Calculated properties

formula & case & functional & remark & trap energy E$_T$ − E$_V$ for the +6/0 transition, with respect to the a-InGaZnO$_4$ valence band [eV] \\
\hline
nitrogen substituting for oxygen together with added hydrogen near the amorphous Al$_2$O$_3$/amorphous InGaZnO$_4$ interface & depth in a-InGaZnO$_4$ = 0.6 Å, relative to interface 2 & r2SCAN & one site in one model; the glass itself may hold the carrier; the passivant doesn't stay bonded at the defect; includes a wider rearrangement of the stack; an unsure charge correction; the same calculation in HSE06 missed its lab check & 0.66 \\